DFT results

According to r2SCAN+rVV10, the interface between Cr(110) and B-type pentoxide-type Ta2O5(100) has a film–substrate separation of 1.66 Å.
According to r2SCAN+rVV10, the interface between Sn(100) and rutile-type ZnF2(110) has a film–substrate separation of 2.28 Å.
According to r2SCAN+rVV10, the interface between Ir(111) and olivine-type BeAl2O4(100) has a film–substrate separation of 2.10 Å.
According to r2SCAN+rVV10, the interface between Ni(111) and bismite-type Bi2O3(−101) has a film–substrate separation of 2.06 Å.
At the r2SCAN+rVV10 level, the interface between Cr(110) and TaN(110) (rock salt type) shows a film–substrate separation of 1.81 Å.
At the r2SCAN+rVV10 level, the interface between Sc(0001) and fluorite-type CaF2(110) shows a film–substrate separation of 2.37 Å.
At the r2SCAN+rVV10 level, the interface between Os(0001) and orthorhombic perovskite-type LaScO3(100) shows a film–substrate separation of 2.03 Å.
At the r2SCAN+rVV10 level, Ni(111) on Na2O(110) (antifluorite structure) shows a film–substrate separation of 2.32 Å.
At the r2SCAN+rVV10 level, the interface between Ir(111) and fluorite-type ThO2(110) shows a film–substrate separation of 2.46 Å.
According to r2SCAN+rVV10, the interface between In(101) and orthorhombic perovskite-type CaZrO3(001) has a film–substrate separation of 2.33 Å.
According to r2SCAN+rVV10, the interface between Pt(111) and rhombohedral oxyfluoride-type YOF(0001) has a film–substrate separation of 2.56 Å.
At the r2SCAN+rVV10 level, the interface between Cd(0001) and olivine-type BeAl2O4(100) shows a film–substrate separation of 2.07 Å.
At the r2SCAN+rVV10 level, the interface between Pt(111) and In2O3(0001) (corundum type) shows a film–substrate separation of 2.23 Å.
According to r2SCAN+rVV10, the interface between Pt3Sn(111) and ZrO2(110) (polar orthorhombic hafnia type) has a film–substrate separation of 2.22 Å.
According to r2SCAN+rVV10, Pt(111) on Nb2O5(111) (B-type pentoxide structure) has a film–substrate separation of 1.96 Å.
According to r2SCAN+rVV10, the interface between Ti(0001) and matlockite-type LaOCl(001) has a film–substrate separation of 2.01 Å.
According to r2SCAN+rVV10, the interface between Mo(110) and rock salt-type KBr(001) has a film–substrate separation of 2.44 Å.
According to r2SCAN+rVV10, the interface between Ca(111) and rock salt-type LiF(001) has a film–substrate separation of 2.77 Å.
According to r2SCAN+rVV10, the interface between Ni(111) and orthorhombic perovskite-type CaSnO3(001) has a film–substrate separation of 1.19 Å.
At the r2SCAN+rVV10 level, Re(0001) on YF3(010) (β-YF3 structure) shows a film–substrate separation of 2.28 Å.
At the r2SCAN+rVV10 level, the interface between Ag(111) and Hf-terminated orthorhombic perovskite-type SrHfO3(101) shows a film–substrate separation of 2.31 Å.
At the r2SCAN+rVV10 level, the interface between CoAl(110) and rhombohedral trifluoride-type AlF3(10−10) shows a film–substrate separation of 3.00 Å.
According to r2SCAN+rVV10, the interface between Ag(001) and matlockite-type LaOBr(001) has a film–substrate separation of 2.92 Å.
According to r2SCAN+rVV10, the interface between Pb(001) and HfO2(100) (polar orthorhombic hafnia type) has a film–substrate separation of 2.84 Å.
According to r2SCAN+rVV10, CuAu(101) on PbO(001) (litharge structure) has a film–substrate separation of 2.71 Å.
According to r2SCAN+rVV10, the interface between Cu(001) and rutile-type ZnF2(110) has a film–substrate separation of 1.69 Å.
According to r2SCAN+rVV10, the interface between Pd(001) and rhombohedral oxyfluoride-type YOF(0001) has a film–substrate separation of 2.29 Å.
According to r2SCAN+rVV10, the interface between Sn(100) and scheelite-type LiYF4(112) has a film–substrate separation of 2.64 Å.
At the r2SCAN+rVV10 level, the interface between Ru(0001) and SiO2(111) (α-cristobalite type) shows a film–substrate separation of 2.00 Å.
According to r2SCAN+rVV10, the interface between In(101) and wurtzite-type BeO(11−20) has a film–substrate separation of 3.12 Å.
At the r2SCAN+rVV10 level, the interface between Sn(100) and ilmenite-type ZnTiO3(10−14) shows a film–substrate separation of 2.13 Å.
According to r2SCAN+rVV10, Ni(001) on Al2O3(01−12) (corundum structure) has a film–substrate separation of 1.96 Å.